Simulation summary

When the reaction B-O + HF → B-F + H-O of one molecule with one B-O bond in BPSG dielectric containing three boron and two phosphorus atoms per 14 silicon atoms (represented by Si28B6P4O75) (at one 1.36 Å bond picked as typical, with the attacked B bonded to 3 O, and the leaving O to 1 B and 1 Si at an angle of 127° to the bond) is calculated with r2SCAN+rVV10 (remark: not checked against measurements; the glass is a bond-switching model), the reactant complex energy with respect to the isolated molecule and the empty glass is -0.71 eV. We ran B2GP-PLYP-D3(BJ)//ωB97X-D3(BJ) on the gas-phase dissociative ionization e⁻ + IrCl2Br → IrClBr + Cl⁺ + 2 e⁻ (remark: not checked against measurements) and found that its thermochemical onset at 0 K is 15.48 eV. We ran r2SCAN+rVV10 on the etch step *MoCl2 + *Cl → MoCl3(g) (the Mo is an adatom, and takes Cl from the terrace) on Mo(110) with 0.9 Cl per nm² on its terrace (1.12 nm² cell) (remark: other bonds change too) and found that its molybdenum-chlorine distance in the transition-state geometry, for the bond that forms is 2.43 Å, its Mo–Cl separation at the saddle point (shortest of 3 bonds broken in the reaction) is 3.43 Å, its length of the longest of 3 scissile Mo-Cl bonds in the transition-state geometry is 5.02 Å and its lower bound on the imaginary frequency of the transition state is 81 cm^-1. We ran scalar-relativistic r2SCAN on the Ar + Au system (two neutral atoms in free space) (lowest electronic state found, positive if the Au end is positive) and found that its electric dipole moment μ(r = 0.7 Å) is -1.36 D, its electric dipole moment μ(r = 0.8 Å) is -0.42 D, its electric dipole moment μ(r = 0.9 Å) is -0.12 D, its electric dipole moment μ(r = 1 Å) is -0.26 D, its electric dipole moment μ(r = 1.1 Å) is -0.60 D and its electric dipole moment μ(r = 1.2 Å) is -1.02 D. When a short-circuited SrRuO3/PbTiO3/SrRuO3 (001) capacitor with a tetragonal P4mm film and SrO-terminated electrodes (9 cation planes thick, ending in TiO2, cubic perovskite SrRuO3 strained to fit the film, abrupt single-domain model, polarity named as it started) is calculated with PBEsol on r2SCAN+rVV10 geometries (remark: the same calculation in HSE06 missed its lab check; the film is so thin that its interfaces distort its middle; the film lost most of its polarization as it relaxed; sensitive to spin), the electron injection barrier at the electrode from which the polarization points away is 0.51 eV, the electron injection barrier at the electrode to which the polarization points is 0.49 eV, the hole barrier height for polarization directed away from the interface is 0.96 eV and the E_F − E_V at the interface that the polarisation points towards is 0.99 eV. When one carbon atom replacing a host atom 5.2 Å beneath the (100) face of ferromagnetic nickel (C relaxes off the site) is calculated with r2SCAN+rVV10 on rescaled rev-vdW-DF2 geometries (remark: the same calculation in rev-vdW-DF2 missed its lab check on pure metals), the substitutional formation energy (C from CH4(g) − 2 H2(g), Ni to ferromagnetic solid Ni) is 3.56 eV. We ran r2SCAN ΔSCF on HSE06 geometries on a Si atom (bonded to 4 Si at 2.36 to 2.38 Å; 5.4 Å from the defect's centre; 1.7 Å into the Si from the Si/SiO2 interface at the channel's upper face) at interstitial H (charge -1; 0.9 Å into the amorphous SiO2 from the Si/SiO2 interface at the channel's upper face) in a stack of HfO2/SiO2 on a (001)-oriented silicon substrate (remark: atoms' shifts narrowly missed their lab check; one small model of the interface; the frozen core made Si's shifts 12% too large in test molecules) and found that its Si 2p core-level binding-energy shift ΔE_B from the average peak position inside the pristine silicon is -0.39 eV. When the tetragonal P42/nmc phase of ZrO2 in which aluminum replaces 6.25% of the cations, filling consecutive cation planes normal to the polar phase's b axis one at a time, and 1.56% of the oxygen atoms are removed for charge balance (stress-free, Zr30Al2O63 cell) is calculated with LDA (remark: not checked against measurements), the mean electronic dielectric constant is 5.47.